Relaxed structures from a DFT study of these cases:
- rutile TiO2 with 2 Sc for Ti and 1 O vacancy in 24 formula units; lowest arrangement found, stress-free
- anatase TiO2 with 2 Sc for Ti and 1 O vacancy in 24 formula units; lowest arrangement found, stress-free

They can include metastable forms, forms that only their symmetry keeps from distorting, and reference structures, such as a clean host or a free molecule. Many lattices were held, and may come from another functional. Learned potentials proposed many of the starting structures, and made any amorphous part.

A crystal, started in the rutile structure (47 O, 2 Sc and 22 Ti atoms), loosely relaxed in PBEsol with the lattice free:
71
Lattice="-0.0047 -0.0022 8.9169 9.2118 0.0964 -0.0048 0.0964 9.2301 -0.0022" pbc="T T T"
Ti 0.005 0.016 0.012
Ti 4.643 0.11 0.027
O 7.848 3.244 -0.005
Ti 4.41 4.419 0.03
O 3.234 7.898 -0.001
O 8.23 5.651 1.325
Ti 7.002 2.448 1.429
O 0.941 3.703 1.372
O 3.792 5.59 1.446
O 5.588 8.332 1.445
O 3.704 0.939 1.48
O 8.293 0.951 1.486
Ti 2.188 2.311 1.507
O 5.55 3.808 1.455
Ti 2.434 7.035 1.525
O 0.951 8.343 1.487
Ti 7.155 7.213 1.641
O 3.202 3.26 2.938
O 6.118 6.132 2.913
O 3.275 7.903 2.946
Ti 0.062 0.085 3.018
Ti 4.54 0.064 2.994
O 5.982 1.424 2.963
O 1.401 1.453 2.986
O 7.783 3.207 2.955
Ti 4.681 4.719 2.953
Sc 9.202 4.735 2.952
O 1.484 6.108 2.96
O 7.934 7.933 3.053
O 5.563 3.782 4.342
O 3.77 5.616 4.341
Ti 6.796 2.302 4.376
Ti 2.409 2.481 4.449
O 3.69 0.937 4.462
O 8.328 1.009 4.452
Ti 2.286 6.848 4.487
Ti 6.884 6.887 4.46
O 1.003 8.378 4.457
O 5.557 8.379 4.453
O 0.944 3.701 4.554
O 8.305 5.627 4.572
O 7.912 7.992 5.83
O 1.411 1.412 5.928
Ti 9.154 4.598 5.947
Ti 4.623 9.182 5.947
Ti 0.061 0.086 5.95
O 5.975 1.491 5.951
O 3.2 3.194 5.982
O 7.791 3.291 5.961
Sc 4.676 4.711 5.981
O 1.498 6.028 5.955
O 6.126 6.211 6.01
O 3.286 7.844 5.962
Ti 7.182 7.238 7.24
O 3.682 0.917 7.427
O 8.294 0.972 7.421
Ti 2.254 2.247 7.372
Ti 6.872 2.377 7.392
O 0.907 3.708 7.433
O 8.313 5.65 7.428
O 0.933 8.324 7.421
O 5.598 8.361 7.445
Ti 2.388 6.931 7.483
O 5.587 3.812 7.597
O 3.783 5.61 7.605
O 1.375 1.376 8.913
O 5.992 1.45 8.912
O 3.163 3.141 8.907
Ti 0.061 4.714 8.881
O 1.43 6.049 8.914
O 7.815 7.894 8.908

A crystal, started in the rutile structure (Sc2Ti22O47), loosely relaxed in PBEsol with the lattice free:
{"group": "Cm", "cell": {"a": 13.171, "b": 12.886, "c": 8.931, "beta": 90.08}, "sites": [["O", "2a", 0.0845, 0, 0.1662], ["O", "2a", 0.0918, 0.5, 0.1654], ["O", "2a", 0.0949, 0.5, 0.8352], ["O", "2a", 0.0996, 0.5, 0.4961], ["O", "2a", 0.1019, 0, 0.5088], ["O", "2a", 0.1034, 0, 0.8192], ["O", "2a", 0.4049, 0, 0.8286], ["O", "2a", 0.4049, 0, 0.1661], ["O", "2a", 0.4062, 0, 0.501], ["O", "2a", 0.4082, 0.5, 0.4932], ["O", "2a", 0.4128, 0.5, 0.8371], ["O", "4b", 0.0005, 0.347, 0.332], ["O", "4b", 0.1523, 0.251, 0.4989], ["O", "4b", 0.1526, 0.2477, 0.1666], ["O", "4b", 0.1533, 0.2554, 0.8323], ["O", "4b", 0.2486, 0.1004, 0.9855], ["O", "4b", 0.2486, 0.0998, 0.3457], ["O", "4b", 0.2534, 0.0991, 0.6652], ["O", "4b", 0.2545, 0.4005, 0.653], ["O", "4b", 0.2546, 0.4027, 0.3291], ["O", "4b", 0.2567, 0.4009, 0.0181], ["O", "4b", 0.3479, 0.2449, 0.1668], ["O", "4b", 0.3482, 0.2535, 0.8322], ["O", "4b", 0.3489, 0.2498, 0.4978], ["O", "4b", 0.497, 0.3507, 0.3293], ["O", "4b", 0.4987, 0.1531, 0.9986], ["O", "4b", 0.4991, 0.3504, 0.0006], ["O", "4b", 0.4996, 0.1524, 0.6655], ["O", "4b", 0.4997, 0.3475, 0.6653], ["Sc", "2a", 0.2466, 0, 0.1657], ["Sc", "2a", 0.2542, 0.5, 0.8369], ["Ti", "2a", 0.0143, 0.5, 0.6646], ["Ti", "2a", 0.0192, 0, 0.3536], ["Ti", "2a", 0.0222, 0, 0.9761], ["Ti", "2a", 0.2268, 0.5, 0.1692], ["Ti", "2a", 0.2519, 0.5, 0.4967], ["Ti", "2a", 0.2594, 0, 0.8308], ["Ti", "2a", 0.2603, 0, 0.5038], ["Ti", "2a", 0.4909, 0.5, 0.6646], ["Ti", "2a", 0.4918, 0, 0.333], ["Ti", "2a", 0.4921, 0, 0.9937], ["Ti", "4b", 0.2416, 0.2522, 0.6661], ["Ti", "4b", 0.2437, 0.2509, 0.0015], ["Ti", "4b", 0.2441, 0.2477, 0.3342], ["Ti", "4b", 0.4889, 0.2498, 0.8324], ["Ti", "4b", 0.4896, 0.2493, 0.4995], ["Ti", "4b", 0.4906, 0.2513, 0.1662]]}

A crystal, started in the rutile structure (Sc2Ti22O47), loosely relaxed in PBEsol with the lattice free:
{"group": "Cm", "cell": {"a": 13.141, "b": 12.931, "c": 8.917, "beta": 90.07}, "sites": [["O", "2a", 0.0917, 0, 0.5017], ["O", "2a", 0.0924, 0.5, 0.4913], ["O", "2a", 0.0945, 0.5, 0.1696], ["O", "2a", 0.1019, 0.5, 0.8415], ["O", "2a", 0.1026, 0, 0.8455], ["O", "2a", 0.1035, 0, 0.1537], ["O", "2a", 0.3956, 0, 0.4863], ["O", "2a", 0.4011, 0, 0.8499], ["O", "2a", 0.4019, 0, 0.1656], ["O", "2a", 0.4085, 0.5, 0.8274], ["O", "2a", 0.4132, 0.5, 0.1748], ["O", "4b", 0.0004, 0.346, 0.0009], ["O", "4b", 0.0008, 0.1485, 0.3351], ["O", "4b", 0.001, 0.3405, 0.6675], ["O", "4b", 0.152, 0.2481, 0.833], ["O", "4b", 0.1523, 0.2487, 0.5023], ["O", "4b", 0.1536, 0.2539, 0.1678], ["O", "4b", 0.2451, 0.0975, 0.3326], ["O", "4b", 0.25, 0.0964, 0.6681], ["O", "4b", 0.2516, 0.0982, 0.0021], ["O", "4b", 0.2536, 0.4026, 0.6642], ["O", "4b", 0.2563, 0.3998, 0.9888], ["O", "4b", 0.2574, 0.4007, 0.353], ["O", "4b", 0.3474, 0.2459, 0.5017], ["O", "4b", 0.3479, 0.2481, 0.8322], ["O", "4b", 0.3486, 0.2507, 0.17], ["O", "4b", 0.4972, 0.3532, 0.6639], ["O", "4b", 0.4988, 0.3484, 0.0019], ["O", "4b", 0.4999, 0.1541, 0.3338], ["Sc", "2a", 0.2544, 0.5, 0.1714], ["Sc", "2a", 0.4928, 0, 0.6678], ["Ti", "2a", 0.0108, 0.5, 0.9991], ["Ti", "2a", 0.0222, 0, 0.6878], ["Ti", "2a", 0.0249, 0, 0.313], ["Ti", "2a", 0.2267, 0.5, 0.5031], ["Ti", "2a", 0.2516, 0.5, 0.8336], ["Ti", "2a", 0.253, 0, 0.4959], ["Ti", "2a", 0.2573, 0, 0.1619], ["Ti", "2a", 0.2606, 0, 0.8348], ["Ti", "2a", 0.4889, 0.5, 0], ["Ti", "2a", 0.4936, 0, 0.3255], ["Ti", "4b", 0.0081, 0.2476, 0.501], ["Ti", "4b", 0.2394, 0.2519, 0.9961], ["Ti", "4b", 0.2547, 0.2494, 0.6631], ["Ti", "4b", 0.2553, 0.2516, 0.3315], ["Ti", "4b", 0.4935, 0.2505, 0.833], ["Ti", "4b", 0.4957, 0.2498, 0.167]]}

A crystal, started in the rutile structure (47 O, 2 Sc and 22 Ti atoms), relaxed in PBEsol with the lattice free:
71
Lattice="-0.0016 0.0025 8.9188 9.2188 -0.0995 -0.0017 -0.0994 9.2224 0.0026" pbc="T T T"
Ti 4.448 4.638 0.052
Ti 2.195 6.878 1.443
O 5.495 8.233 1.37
O 3.814 0.778 1.538
O 8.397 0.786 1.483
Sc 6.857 2.215 1.489
Sc 2.319 2.251 1.518
O 0.807 3.734 1.514
O 5.379 3.706 1.492
O 8.249 5.414 1.462
O 3.599 5.49 1.481
Ti 6.926 6.772 1.474
O 0.854 8.316 1.502
Ti 4.728 8.941 2.801
Ti 9.049 4.551 2.925
Ti 0.01 9.17 2.919
Ti 4.617 4.48 3.033
O 1.333 6.031 2.974
O 5.934 6 2.966
O 3.154 7.83 3.004
O 7.712 7.752 2.966
O 1.432 1.338 3.143
O 5.901 1.286 3.116
O 3.211 3.156 3.137
O 7.781 3.171 3.078
Ti 2.259 6.871 4.422
O 8.29 0.82 4.474
Ti 6.899 2.175 4.485
Ti 2.042 2.535 4.488
O 5.487 3.71 4.474
O 0.8 3.811 4.463
O 3.638 5.507 4.476
O 8.239 5.483 4.467
Ti 6.868 6.827 4.457
O 0.776 8.286 4.477
O 5.366 8.286 4.483
Ti 9.185 -0.077 5.874
O 5.928 1.333 5.929
O 1.421 1.379 5.909
O 3.201 3.142 5.906
O 7.774 3.144 5.936
O 1.338 6.026 5.943
O 5.949 5.981 5.948
O 3.122 7.858 5.917
Ti 4.512 4.637 5.981
Ti 9.126 4.601 5.988
O 7.695 7.755 5.953
Ti 4.71 8.965 6.112
O 3.727 0.803 7.361
O 8.308 0.803 7.406
Ti 2.353 2.213 7.402
Ti 6.784 2.376 7.41
O 0.871 3.728 7.382
O 5.471 3.7 7.404
O 8.282 5.437 7.438
O 3.647 5.512 7.414
Ti 2.15 7.02 7.413
O 0.798 8.304 7.411
Ti 6.918 6.766 7.463
O 5.448 8.199 7.509
Ti 9.152 0.017 8.847
O 5.946 1.333 8.787
O 1.41 1.354 8.796
O 3.208 3.182 8.795
O 7.803 3.157 8.813
Ti 4.539 0.069 8.915
Ti 0.049 4.469 8.896
O 5.973 5.94 8.916
O 1.332 6.02 8.91
O 7.76 7.708 8.913
O 3.103 7.808 8.913

A crystal, started in the rutile structure (47 O, 2 Sc and 22 Ti atoms), relaxed in r2SCAN+rVV10 with the lattice free:
71
Lattice="-0.0021 0.0029 8.9506 9.2015 -0.0915 -0.0021 -0.0914 9.2044 0.003" pbc="T T T"
Ti 4.452 4.626 0.038
O 5.493 8.221 1.388
O 3.808 0.782 1.53
O 8.384 0.794 1.489
Sc 2.318 2.247 1.523
Sc 6.847 2.22 1.494
O 0.809 3.725 1.516
O 5.372 3.705 1.497
O 8.238 5.41 1.47
O 3.599 5.481 1.489
Ti 6.916 6.766 1.473
Ti 2.2 6.872 1.463
O 0.856 8.302 1.506
Ti 4.72 8.934 2.815
Ti 9.047 4.55 2.935
Ti 0.005 9.159 2.945
Ti 4.602 4.49 3.03
O 1.335 6.017 2.983
O 5.928 5.993 2.977
O 7.705 7.742 2.977
O 3.148 7.823 3.013
O 5.882 1.295 3.128
O 3.215 3.15 3.148
O 7.774 3.171 3.088
O 1.439 1.328 3.156
O 8.276 0.824 4.486
Ti 6.871 2.198 4.496
Ti 2.051 2.523 4.503
O 5.487 3.711 4.487
O 0.808 3.798 4.48
O 3.635 5.502 4.495
O 8.23 5.479 4.484
Ti 6.861 6.821 4.47
Ti 2.242 6.875 4.454
O 0.778 8.262 4.492
O 5.361 8.274 4.497
Ti 9.159 -0.058 5.909
O 5.913 1.339 5.946
O 1.423 1.373 5.929
O 3.205 3.132 5.927
O 3.118 7.852 5.934
O 7.766 3.144 5.959
Ti 4.511 4.633 5.99
Ti 9.107 4.59 6.004
O 1.342 6.011 5.964
O 5.945 5.972 5.97
O 7.687 7.747 5.973
Ti 4.7 8.959 6.129
O 3.717 0.808 7.398
O 8.291 0.809 7.432
Ti 2.341 2.223 7.429
Ti 6.778 2.363 7.441
O 0.878 3.716 7.411
O 5.466 3.696 7.434
O 3.644 5.507 7.437
O 0.803 8.284 7.437
O 8.273 5.435 7.46
Ti 6.91 6.763 7.484
Ti 2.152 6.993 7.451
O 5.443 8.187 7.523
O 5.942 1.329 8.82
O 1.405 1.352 8.828
O 3.204 3.181 8.828
O 7.792 3.16 8.843
Ti 9.146 0.016 8.891
Ti 4.531 0.064 8.943
Ti 0.05 4.466 8.928
O 5.966 5.935 8.946
O 1.334 6.008 8.944
O 7.752 7.701 8.944
O 3.108 7.791 8.944

A crystal, started in the rutile structure (47 O, 2 Sc and 22 Ti atoms), relaxed in LDA with the lattice free:
71
Lattice="-0.0022 0.0029 8.8547 9.1277 -0.0801 -0.0023 -0.08 9.1292 0.003" pbc="T T T"
Ti 4.431 4.591 0.032
O 5.456 8.16 1.35
O 8.182 5.377 1.437
O 3.772 0.782 1.531
O 8.312 0.804 1.477
Sc 2.301 2.234 1.507
Sc 6.793 2.213 1.478
O 0.813 3.695 1.509
O 5.34 3.681 1.475
O 3.576 5.439 1.479
Ti 6.865 6.724 1.459
Ti 2.186 6.83 1.458
O 0.851 8.234 1.483
Ti 4.695 8.865 2.777
Ti 8.979 4.533 2.904
O 5.883 5.952 2.942
O 7.647 7.694 2.944
Ti 0.003 9.101 2.924
Ti 4.558 4.47 2.989
O 1.323 5.971 2.951
O 3.133 7.758 2.974
O 1.43 1.316 3.121
O 5.842 1.286 3.091
O 3.198 3.125 3.114
O 7.711 3.16 3.055
O 8.214 0.828 4.431
Ti 6.827 2.182 4.446
O 5.447 3.685 4.444
O 0.804 3.772 4.429
O 8.166 5.449 4.437
O 3.61 5.459 4.44
Ti 2.24 6.816 4.412
Ti 6.797 6.79 4.424
O 0.783 8.194 4.446
O 5.327 8.209 4.447
Ti 2.039 2.503 4.456
Ti 9.106 -0.063 5.859
O 5.874 1.327 5.884
O 1.409 1.361 5.864
O 3.187 3.111 5.861
O 7.711 3.13 5.892
Ti 4.501 4.572 5.922
Ti 9.029 4.568 5.933
O 5.899 5.934 5.907
O 1.336 5.962 5.901
O 7.629 7.7 5.91
O 3.106 7.784 5.871
Ti 4.671 8.895 6.071
O 3.686 0.806 7.299
O 0.881 3.681 7.325
O 8.221 0.822 7.354
Ti 2.308 2.223 7.352
Ti 6.751 2.326 7.363
O 5.429 3.673 7.355
O 8.214 5.4 7.391
O 3.615 5.47 7.358
Ti 6.858 6.718 7.402
Ti 2.165 6.91 7.375
O 0.803 8.218 7.357
O 5.406 8.128 7.463
O 1.4 1.337 8.737
O 5.888 1.332 8.726
O 3.187 3.154 8.734
Ti 9.078 0.013 8.803
Ti 4.479 0.076 8.844
O 7.739 3.139 8.75
Ti 0.058 4.434 8.836
O 5.921 5.894 8.85
O 1.334 5.955 8.845
O 3.087 7.738 8.85
O 7.696 7.654 8.848
